SevenNet-0 (machine-learned potential) predicts that the YNbO<sub>4</sub>(100) surface (P2<sub>1</sub>) (film thickness 5.1 Å) has a surface energy of 0.78 J/m2.

GGA-PBE predicts that the beta-CuCl(10-10) surface (film thickness 6.4 Å) (remark: doubtful: it includes the strain energy of another functional's geometry) has a surface energy of -0.01 J/m2.

PET-OMAD-S (machine-learned potential) predicts that the neutral H interstitial in hcp Pd (P6<sub>3</sub>/mmc) (36-atom cell, chemical potentials of the pure elements) has a defect formation energy of -0.24 eV.

PET-OMat-S (machine-learned potential) gives Ga<sub>4</sub>Al<sub>4</sub>P<sub>3</sub>N<sub>5</sub> (I-42m) a bulk modulus of 124 GPa.